Calculated properties

| crystal | case | functional | remark | result |
|---|---|---|---|---|
| HF-assisted oxidation by H₂O₂ in water of the Ge-Si bond in a GeH₂(SiH₃)-SiH₃ cluster representing SiGe | microsolvated by 3 additional waters, 1 M etchant with its components preassociated, oxidation in a single step | LC-ωPBE-D3(BJ)/SMD//B3LYP-D4 | this method missed its lab check | Gibbs free energy of association of the separated reactants into the reactant complex at 25 °C 29.8 kJ mol⁻¹; Gibbs energy of the transition state relative to the separated reactants (Ge-O forms, Si-O forms, Ge-Si breaks, O-O breaks and 4 H transfers, 25 °C) 134.4 kJ/mol; relative Gibbs energy of the post-reaction complex (25 °C, separated reactants as zero) -398.6 kJ mol⁻¹ |
| the aqueous cleavage of the Si-O bond of Si(OSiH3)(CH3)2-OSiH3 (a cluster model of a low-k organosilicate) by OH⁻ | 3 further explicit waters, etchant at 1 mol/L, associative path | r²SCAN-D4/SMD//B3LYP-D4 | this method missed its lab check | Gibbs free energy of association of the separated reactants into the reactant complex at 25 °C 33.5 kJ mol⁻¹; Gibbs free energy change at 25 °C from the separated reactants to transition state 1 (Si-O bond-forming step) 62.5 kJ mol⁻¹; relative Gibbs energy of the intermediate adduct (25 °C, separated reactants taken as zero) 45.0 kJ mol⁻¹; Gibbs free energy of TS2 (Si–O bond cleavage) relative to the separated reactants at 25 °C 55.3 kJ mol⁻¹; relative Gibbs energy of the post-reaction complex (25 °C, separated reactants as zero) -4.5 kJ mol⁻¹ |
| the aqueous cleavage of the Si-Si bond of Si(OSiH3)(SiH3)(OH)-SiH3 (a cluster model of silicon with oxygen) by water | 3 further explicit waters, in pure water, associative path | r²SCAN-D4/SMD//B3LYP-D4 | this method missed its lab check | Gibbs free energy of association of the separated reactants into the reactant complex at 25 °C 12.6 kJ mol⁻¹; Gibbs free energy at 25 °C of adduct intermediate Int1 referenced to the infinitely separated reactants 75.4 kJ mol⁻¹; G(TS2) − G(separated reactants) for the Si–Si bond-breaking step at 25 °C 77.5 kJ mol⁻¹; free energy of intermediate 2, with the bond cleaved and a new group on the centre, relative to the isolated reactants at 25 °C 61.1 kJ mol⁻¹; relative Gibbs energy of the post-reaction complex (25 °C, separated reactants as zero) -93.9 kJ mol⁻¹ |
| the aqueous cleavage of the Si-O bond of Si(OPO(OH)2)(OSiH3)2-OSiH3 (a cluster model of SiO2) by HF2⁻ | 3 further explicit waters, etchant at 1 mol/L, associative path | r²SCAN-D4/SMD//B3LYP-D4 | this method missed its lab check | Gibbs free energy of association of the separated reactants into the reactant complex at 25 °C -28.4 kJ mol⁻¹; ΔG_TS1 referenced to the separate reactants (Si–F bond making and H transfer, T = 25 °C) -2.0 kJ mol⁻¹; Gibbs free energy at 25 °C of adduct intermediate Int1 referenced to the infinitely separated reactants -14.4 kJ mol⁻¹; ΔG(separated reactants → TS2) at 25 °C with 2 H transfers in TS2 -9.5 kJ mol⁻¹; relative free energy at 25 °C of the adduct formed as the second intermediate, with the sum of the isolated reactants set to zero -7.3 kJ mol⁻¹; relative Gibbs energy of TS3 (Si-O scission, 25 °C, separated reactants = 0) -2.8 kJ mol⁻¹ |
| HF₂⁻ attack on a SiH₂(GeH₃)-GeH₃ cluster representing SiGe with Si–Ge bond rupture in aqueous medium | 3 additional explicit water molecules, 1 M etchant, associative mechanism | DLPNO-CCSD(T)/CBS//B3LYP-D4 plus ωB97M-V/SMD solvation | this method missed its lab check | Gibbs free energy of association of the separated reactants into the reactant complex at 25 °C 32.9 kJ mol⁻¹; Gibbs free energy change at 25 °C from the separated reactants to transition state 1 (Si-F bond-forming step) 63.6 kJ mol⁻¹; Gibbs free energy at 25 °C of adduct intermediate Int1 referenced to the infinitely separated reactants 60.4 kJ mol⁻¹; free energy of intermediate 2, with the bond cleaved and a new group on the centre, relative to the isolated reactants at 25 °C 80.7 kJ mol⁻¹; G_rel of TS3 (Si–F formation + H transfer, 25 °C, zero at isolated reactants) 88.2 kJ mol⁻¹; Gibbs free energy of intermediate 3 (bond cleaved, new group on the central atom) relative to the separated reactants at 25 °C 88.0 kJ mol⁻¹ |
| aqueous reaction in which H₂O₂ combined with NH₃ oxidizes the silicon–silicon bond of SiH₂(SiH₃)-SiH₃ (a molecular model of silicon) | microsolvated by 3 additional waters, 1 M etchant with its components preassociated, oxidation via a stepwise route | PBE0-D3(BJ)/SMD//B3LYP-D4 | this method missed its lab check | Gibbs free energy of association of the separated reactants into the reactant complex at 25 °C 26.8 kJ mol⁻¹; ΔG_TS1 referenced to the separate reactants (Si–O bond making and H transfer, T = 25 °C) 65.6 kJ mol⁻¹; relative Gibbs energy of the intermediate adduct (25 °C, separated reactants taken as zero) 59.7 kJ mol⁻¹; free energy of the second transition state (formation of the Si-O bond with cleavage of the Si-Si and O-O bonds) with respect to the isolated reactants at 25 °C 79.0 kJ mol⁻¹; relative Gibbs energy of the post-reaction complex (25 °C, separated reactants as zero) -444.4 kJ mol⁻¹ |
| aqueous cleavage of the Si-Ge bond of Si(OSiH3)3-GeH3 (a cluster model of SiGe under its native oxide) by F⁻ | 3 additional explicit water molecules, 1 M etchant, associative mechanism | ωB97M-V/SMD//B3LYP-D4 | this method missed its lab check | Gibbs free energy of association of the separated reactants into the reactant complex at 25 °C 42.7 kJ mol⁻¹; Gibbs free energy at 25 °C of adduct intermediate Int1 referenced to the infinitely separated reactants 24.6 kJ mol⁻¹; Gibbs free energy of TS2 (Si–Ge bond cleavage) relative to the separated reactants at 25 °C 41.9 kJ mol⁻¹; free energy of intermediate 2, with the bond cleaved and a new group on the centre, relative to the isolated reactants at 25 °C 18.4 kJ mol⁻¹; G(TS3, Si-O forming) − G(separated reactants) at 25 °C 35.3 kJ mol⁻¹; Gibbs free energy of intermediate 3 (bond cleaved, new group on the central atom) relative to the separated reactants at 25 °C 34.5 kJ mol⁻¹ |
| aqueous cleavage of the Ge-Si bond of GeH-Si at a corner of a ten-atom cage cut from silicon and capped with H, as on a (111) face, with Si elsewhere (a cluster model of SiGe) by OH⁻ | reactants plus 3 explicit H2O, etchant conc. 1 M, direct non-adduct route | PBE0-D3(BJ)/SMD//B3LYP-D4 | this method missed its lab check | Gibbs free energy of association of the separated reactants into the reactant complex at 25 °C 29.8 kJ mol⁻¹; G(intermediate) − G(separated reactants) at 25 °C (bond broken, new group on the center) 113.6 kJ mol⁻¹; free energy of the hydrogen-transfer transition state TS2 with respect to the isolated reactants at 25 °C 125.9 kJ mol⁻¹; relative Gibbs energy of the post-reaction complex (25 °C, separated reactants as zero) 60.3 kJ mol⁻¹ |
| aqueous cleavage of the Si-F bond of Si(SiH3)3-F (a cluster model of silicon after a halogen's etch) by water (helped by NH4⁺) | reactants plus 3 explicit H2O, etchant conc. 1 M, direct non-adduct route | PBE0-D3(BJ)/SMD//B3LYP-D4 | this method missed its lab check | Gibbs free energy of association of the separated reactants into the reactant complex at 25 °C 28.3 kJ mol⁻¹; ΔG(25 °C) for separated reactants → TS (Si–F cleavage with Si–O formation and 4 H transfers) 81.1 kJ mol⁻¹; relative Gibbs energy of the post-reaction complex (25 °C, separated reactants as zero) 29.6 kJ mol⁻¹ |
| the aqueous cleavage of the Si-Si bond of SiH(OH)-SiH2 in the ring SiH(OH)(SiH2)4 (a cluster model of amorphous silicon) by water | 3 further explicit waters, in pure water, direct path with no adduct | ωB97M-V/C-PCM//B3LYP-D4 | this method missed its lab check | Gibbs free energy of association of the separated reactants into the reactant complex at 25 °C 17.4 kJ mol⁻¹; free energy of the first transition state (Si–O bond formation, Si–Si bond breaking and hydrogen transfer) with respect to the isolated reactants at 25 °C 94.9 kJ mol⁻¹; G(intermediate) − G(separated reactants) at 25 °C (bond broken, new group on the center) 72.8 kJ mol⁻¹; ΔG(separated reactants → TS2) at 25 °C with 2 H transfers in TS2 74.7 kJ mol⁻¹; relative Gibbs energy of the post-reaction complex (25 °C, separated reactants as zero) -84.5 kJ mol⁻¹ |
| aqueous oxidation of the Ge-Si bond of GeH2(SiH3)-SiH3 (a cluster model of SiGe) by peracetic acid with HF | microsolvated by 3 additional waters, 1 M etchant with its components preassociated, oxidation in a single step | LC-ωPBE-D3(BJ)/SMD//B3LYP-D4 | this method missed its lab check | Gibbs free energy of association of the separated reactants into the reactant complex at 25 °C 17.6 kJ mol⁻¹; Gibbs energy of the transition state relative to the separated reactants (Ge-O forms, Si-O forms, Ge-Si breaks, O-O breaks and 2 H transfers, 25 °C) 128.9 kJ/mol; relative Gibbs energy of the post-reaction complex (25 °C, separated reactants as zero) -401.9 kJ mol⁻¹ |
| oxidation of the Si-H bond in the SiGe cluster model Si(GeH₃)(SiH₃)(OH)-H by aqueous peracetic acid | extra explicit H2O: 3, etchant: 1 mol/L, reaction type: multistep oxidation | LC-ωPBE-D3(BJ)/SMD//B3LYP-D4 | this method missed its lab check | Gibbs free energy of association of the separated reactants into the reactant complex at 25 °C 15.7 kJ mol⁻¹; Gibbs free energy at 25 °C of adduct intermediate Int1 referenced to the infinitely separated reactants 70.5 kJ mol⁻¹; relative free energy at 25 °C of the adduct formed as the second intermediate, with the sum of the isolated reactants set to zero 37.1 kJ mol⁻¹; Gibbs energy of the third transition state relative to the separated reactants (H-O forms, Si-H breaks, O-O breaks and 3 H transfers, 25 °C) 117.0 kJ/mol; relative Gibbs energy of the post-reaction complex (25 °C, separated reactants as zero) -430.5 kJ mol⁻¹ |
| oxidation of the Ge-H bond in the SiGe cluster model Ge(GeH₃)₂(SiH₃)-H by aqueous peracetic acid | oxidation in a single elementary step, 1 molar etchant, 3 more waters included explicitly | PBE0-D3(BJ)/SMD//B3LYP-D4 | this method missed its lab check | Gibbs free energy of association of the separated reactants into the reactant complex at 25 °C 21.3 kJ mol⁻¹; G(TS) − G(separated reactants) at 25 °C for forming Ge-O and H-O while breaking Ge-H and O-O 92.2 kJ mol⁻¹; relative Gibbs energy of the post-reaction complex (25 °C, separated reactants as zero) -332.3 kJ mol⁻¹ |
| Ge-H scission by HF₂⁻ (aq., GeH(SiH₃)₂-H cluster for SiGe) | reactants plus 3 explicit H2O, etchant conc. 1 M, direct non-adduct route | PBE0-D3(BJ)/SMD//B3LYP-D4 | this method missed its lab check | Gibbs free energy of association of the separated reactants into the reactant complex at 25 °C 26.3 kJ mol⁻¹; Gibbs energy of the transition state relative to the separated reactants (2 Ge-F bonds form, Ge-H breaks and H transfer, 25 °C) 136.6 kJ/mol; relative Gibbs energy of the post-reaction complex (25 °C, separated reactants as zero) 41.6 kJ mol⁻¹ |
| the aqueous cleavage of the Si-H bond of Si(SiH3)(NH2)(OH)-H (a cluster model of silicon with nitrogen) by F⁻ | 3 further explicit waters, etchant at 1 mol/L, associative path | ωB97M-V/SMD//B3LYP-D4 | this method missed its lab check | Gibbs free energy of association of the separated reactants into the reactant complex at 25 °C 27.9 kJ mol⁻¹; Gibbs free energy change at 25 °C from the separated reactants to transition state 1 (Si-F bond-forming step) 68.7 kJ mol⁻¹; Gibbs free energy at 25 °C of adduct intermediate Int1 referenced to the infinitely separated reactants 33.9 kJ mol⁻¹; free energy of the hydrogen-transfer transition state TS2 with respect to the isolated reactants at 25 °C 63.0 kJ mol⁻¹; relative free energy at 25 °C of the adduct formed as the second intermediate, with the sum of the isolated reactants set to zero 31.3 kJ mol⁻¹; G(TS3, Si-O forming) − G(separated reactants) at 25 °C 63.4 kJ mol⁻¹ |
| aqueous-phase W–O bond scission by HF + H₃O⁺ in the WO₃ model cluster WO₂(OH)-OWO₂OH | microsolvated by 3 additional H2O, c(preassociated etchant) = 1 mol/L, entering ligand first adds to the metal center | ωB97M-V/C-PCM//B3LYP-D4 | this method missed its lab check; includes the metal's uptake of water; the metal may hold too few waters; forms with a further bridge, which can be much lower, were left out | Gibbs free energy of association of the separated reactants into the reactant complex at 25 °C 29.4 kJ mol⁻¹; ΔG_TS1 referenced to the separate reactants (W–F bond making and H transfer, T = 25 °C) 27.7 kJ mol⁻¹; free energy of intermediate 1 (bond not yet cleaved, new ligand other than water bound to the metal) at 25 °C with respect to the separated reactants -83.9 kJ mol⁻¹; free energy of the hydrogen-transfer transition state TS2 with respect to the isolated reactants at 25 °C -52.6 kJ mol⁻¹; relative free energy of the bond-intact second intermediate bearing a new non-aqua ligand on the metal (25 °C, sum of isolated reactants set to zero) -69.8 kJ mol⁻¹; relative Gibbs energy of TS3 (W-O scission, 25 °C, separated reactants = 0) -28.8 kJ mol⁻¹ |
| attack of aqueous HO₂⁻ on the Si model cluster SiH₂(SiH₃)-SiH₃ that splits the Si–Si bond while preserving the anion's O–O linkage | 3 additional explicit water molecules, 1 M etchant, associative mechanism | DLPNO-CCSD(T)/CBS//B3LYP-D4 plus ωB97M-V/SMD solvation | this method missed its lab check | Gibbs free energy of association of the separated reactants into the reactant complex at 25 °C 28.3 kJ mol⁻¹; Gibbs free energy change at 25 °C from the separated reactants to transition state 1 (Si-O bond-forming step) 34.7 kJ mol⁻¹; Gibbs free energy at 25 °C of adduct intermediate Int1 referenced to the infinitely separated reactants 25.3 kJ mol⁻¹; free energy of intermediate 2, with the bond cleaved and a new group on the centre, relative to the isolated reactants at 25 °C 61.6 kJ mol⁻¹; relative Gibbs energy of the post-reaction complex (25 °C, separated reactants as zero) -58.0 kJ mol⁻¹ |
| reaction in which Cl₂ oxidizes the Si-Si bond of the silicon model cluster SiH(SiH₃)₂-SiH₃ in water | oxidation in a single elementary step, 1 molar etchant, 3 more waters included explicitly | DLPNO-CCSD(T)/CBS//B3LYP-D4 plus ωB97M-V/SMD solvation | this method missed its lab check | Gibbs free energy of association of the separated reactants into the reactant complex at 25 °C 33.2 kJ mol⁻¹; Gibbs energy of the transition state relative to the separated reactants (Si-Cl forms, Si-O forms, Si-Si breaks, Cl-Cl breaks and H transfer, 25 °C) 99.0 kJ/mol; relative Gibbs energy of the post-reaction complex (25 °C, separated reactants as zero) -336.2 kJ mol⁻¹ |
| cleavage of the Ge–Ge bond in GeH(OH)₂-GeH₃ (Ge cluster model) by HF in aqueous solution | 3 additional explicit water molecules, 1 M etchant, associative mechanism | r²SCAN-D4/SMD//B3LYP-D4 | this method missed its lab check | Gibbs free energy of association of the separated reactants into the reactant complex at 25 °C 15.0 kJ mol⁻¹; Gibbs free energy at 25 °C of adduct intermediate Int1 referenced to the infinitely separated reactants 50.4 kJ mol⁻¹; G(TS2) − G(separated reactants) for the Ge–Ge bond-breaking step at 25 °C 133.4 kJ mol⁻¹; free energy of intermediate 2, with the bond cleaved and a new group on the centre, relative to the isolated reactants at 25 °C 123.5 kJ mol⁻¹; relative Gibbs energy of the post-reaction complex (25 °C, separated reactants as zero) 1.1 kJ mol⁻¹ |
| aqueous cleavage of the B-O bond of [B(OH)F2-OSiH3]⁻ (a cluster model of borosilicate glass) by water | 3 further explicit waters, in pure water, dissociative path | DLPNO-CCSD(T)/CBS//B3LYP-D4 plus ωB97M-V/SMD solvation | this method missed its lab check | Gibbs free energy of association of the separated reactants into the reactant complex at 25 °C 17.3 kJ mol⁻¹; ΔG(intermediate) vs. separated reactants (bond broken, site left vacant, 25 °C) 89.6 kJ mol⁻¹; relative Gibbs energy of the post-reaction complex (25 °C, separated reactants as zero) 26.5 kJ mol⁻¹ |
| aqueous cleavage of the Si-N bond of Si(OH)3-NH2 (a cluster model of silicon nitride) by acetic acid | 3 additional explicit water molecules, 1 M etchant, associative mechanism | r²SCAN-D4/SMD//B3LYP-D4 | this method missed its lab check | Gibbs free energy of association of the separated reactants into the reactant complex at 25 °C -5.9 kJ mol⁻¹; Gibbs free energy change at 25 °C from the separated reactants to transition state 1 (Si-O bond-forming step) 5.0 kJ mol⁻¹; relative Gibbs energy of the intermediate adduct (25 °C, separated reactants taken as zero) -21.4 kJ mol⁻¹; Gibbs free energy of TS2 (Si–N bond cleavage) relative to the separated reactants at 25 °C 8.1 kJ mol⁻¹; relative Gibbs energy of the post-reaction complex (25 °C, separated reactants as zero) -26.8 kJ mol⁻¹ |
| aqueous oxidation of the Si-Si bond of SiH-Si at a corner of a ten-atom cage cut from silicon and capped with H, as on a (111) face (a cluster model of silicon) by peracetic acid | oxidation in a single elementary step, 1 molar etchant, 3 more waters included explicitly | PBE0-D3(BJ)/SMD//B3LYP-D4 | this method missed its lab check | Gibbs free energy of association of the separated reactants into the reactant complex at 25 °C 19.7 kJ mol⁻¹; Gibbs energy of the transition state relative to the separated reactants (2 Si-O bonds form, Si-Si breaks, O-O breaks and H transfer, 25 °C) 106.0 kJ/mol; relative Gibbs energy of the post-reaction complex (25 °C, separated reactants as zero) -418.3 kJ mol⁻¹ |
| aqueous oxidation of the Si-Si bond of SiF-Si at a corner of a ten-atom cage cut from silicon and capped with H, as on a (111) face (a cluster model of silicon) by H2O2 | extra explicit H2O: 3, etchant: 1 mol/L, reaction type: multistep oxidation | ωB97M-V/SMD//B3LYP-D4 | this method missed its lab check | Gibbs free energy of association of the separated reactants into the reactant complex at 25 °C 28.7 kJ mol⁻¹; relative Gibbs energy of the intermediate adduct (25 °C, separated reactants taken as zero) 75.2 kJ mol⁻¹; Gibbs free energy change from the free reactants to the second transition state (Si–O bond forms as the Si–Si and O–O bonds break, with 2 hydrogen transfers) at 25 °C 87.4 kJ mol⁻¹; relative Gibbs energy of the post-reaction complex (25 °C, separated reactants as zero) -475.3 kJ mol⁻¹ |
| aqueous cleavage of the Sn-O bond of Sn(OH)3-OSn(OH)2CH3 (a cluster model of a tin-oxo resist) by F⁻ | 3 additional explicit H₂O, etchant at 1 mol L⁻¹, path starting with binding of the new group at the metal center | PBE0-D3(BJ)/SMD//B3LYP-D4 | this method missed its lab check; includes the metal's uptake of water; the metal may hold too few waters; forms with a further bridge, which can be much lower, were left out | Gibbs free energy of association of the separated reactants into the reactant complex at 25 °C -12.3 kJ mol⁻¹; ΔG_TS1 referenced to the separate reactants (Sn–F bond making and H transfer, T = 25 °C) 1.1 kJ mol⁻¹; ΔG of the intermediate vs. separated reactants (bond intact, new ligand other than H2O on the metal, 25 °C) -51.2 kJ mol⁻¹; Gibbs free energy of TS2 (Sn–O bond cleavage) relative to the separated reactants at 25 °C -12.8 kJ mol⁻¹; relative Gibbs energy of the post-reaction complex (25 °C, separated reactants as zero) -27.7 kJ mol⁻¹ |